First-principles data

tin diselenide monolayer/niobium diselenide by r2SCAN+rVV10 => work of adhesion W_adh for rigid separation 0.256 J/m2, interfacial spacing 3.38 Å, WF of the contact 5.79 eV, VL shift on addition of the two-dimensional layer -0.116 eV
antimony telluride monolayer/cobalt(0001) by r2SCAN+rVV10 => work of adhesion W_adh for rigid separation 1.39 J/m2, interfacial spacing 2.26 Å, WF of the contact 5.09 eV, VL shift on addition of the two-dimensional layer -0.800 eV
α-In2Se3 monolayer (octahedral indium down)/HfSiS by r2SCAN+rVV10 => work of adhesion W_adh for rigid separation 0.328 J/m2, interfacial spacing 3.05 Å, WF of the contact 4.71 eV, VL shift on addition of the two-dimensional layer -0.793 eV
bismuth selenide monolayer/indium(101) by r2SCAN+rVV10 => work of adhesion W_adh for rigid separation 0.474 J/m2, interfacial spacing 2.97 Å, WF of the contact 3.94 eV, VL shift on addition of the two-dimensional layer 0.611 eV
tin disulfide monolayer/zirconium silicon telluride by r2SCAN+rVV10 => work of adhesion W_adh for rigid separation 0.248 J/m2, interfacial spacing 3.48 Å, WF of the contact 4.91 eV, VL shift on addition of the two-dimensional layer 0.318 eV
monolayer SnSe2 on Td-MoTe2 by r2SCAN+rVV10 => work of adhesion W_adh for rigid separation 0.247 J/m2, interfacial spacing 3.45 Å, WF of the contact 4.67 eV, VL shift on addition of the two-dimensional layer 0.573 eV
bismuth selenide monolayer/silver(100) by r2SCAN+rVV10 => work of adhesion W_adh for rigid separation 0.822 J/m2, interfacial spacing 2.46 Å, WF of the contact 4.33 eV, VL shift on addition of the two-dimensional layer 0.225 eV
monolayer MoSSe (Se side down) on Mo(110) by r2SCAN+rVV10 => work of adhesion W_adh for rigid separation 1.59 J/m2, interfacial spacing 2.49 Å, WF of the contact 4.67 eV, VL shift on addition of the two-dimensional layer 0.498 eV
bismuth selenide monolayer/ruthenium(10-10) by r2SCAN+rVV10 (remark: the sheet didn't stay whole) => work of adhesion W_adh for rigid separation 4.24 J/m2, interfacial spacing 1.67 Å, WF of the contact 4.88 eV, VL shift on addition of the two-dimensional layer 0.271 eV
titanium trisulfide monolayer/molybdenum(111) by r2SCAN+rVV10 (remark: the sheet didn't stay whole) => work of adhesion W_adh for rigid separation 5.36 J/m2, interfacial spacing 1.57 Å, WF of the contact 4.09 eV, VL shift on addition of the two-dimensional layer 0.758 eV
monolayer MoS2 on 1T-TaS2 by r2SCAN+rVV10 => work of adhesion W_adh for rigid separation 0.309 J/m2, interfacial spacing 3.26 Å, WF of the contact 5.20 eV
monolayer MoSe2 on Td-WTe2 by r2SCAN+rVV10 => work of adhesion W_adh for rigid separation 0.274 J/m2, interfacial spacing 3.49 Å, WF of the contact 4.59 eV, VL shift on addition of the two-dimensional layer 0.0837 eV
monolayer MoSi2N4 on Ta(111) by r2SCAN+rVV10 => work of adhesion W_adh for rigid separation 0.618 J/m2, interfacial spacing 2.53 Å, WF of the contact 3.94 eV, VL shift on addition of the two-dimensional layer -0.530 eV
monolayer PdSe2 on HfTe2 by r2SCAN+rVV10 => work of adhesion W_adh for rigid separation 0.258 J/m2, interfacial spacing 3.30 Å, WF of the contact 4.87 eV, VL shift on addition of the two-dimensional layer 0.0555 eV
molybdenum diselenide monolayer/cadmium(0001) by r2SCAN+rVV10 => work of adhesion W_adh for rigid separation 0.458 J/m2, interfacial spacing 3.24 Å, WF of the contact 3.85 eV, VL shift on addition of the two-dimensional layer 0.348 eV
monolayer WS2 on Re(0001) by r2SCAN+rVV10 => work of adhesion W_adh for rigid separation 1.46 J/m2, interfacial spacing 2.39 Å, WF of the contact 5.07 eV, VL shift on addition of the two-dimensional layer -0.658 eV
bismuth oxyiodide monolayer/gold(100) by r2SCAN+rVV10 => work of adhesion W_adh for rigid separation 0.478 J/m2, interfacial spacing 3.08 Å, WF of the contact 5.21 eV, VL shift on addition of the two-dimensional layer -0.753 eV
bismuth telluride monolayer/niobium nitride (100) by r2SCAN+rVV10 => work of adhesion W_adh for rigid separation 0.957 J/m2, interfacial spacing 2.89 Å, WF of the contact 3.21 eV, VL shift on addition of the two-dimensional layer 0.889 eV
bismuth selenide monolayer/tantalum(100) by r2SCAN+rVV10 (remark: the sheet didn't stay whole) => work of adhesion W_adh for rigid separation 5.02 J/m2, interfacial spacing 1.68 Å, WF of the contact 3.85 eV, VL shift on addition of the two-dimensional layer 1.15 eV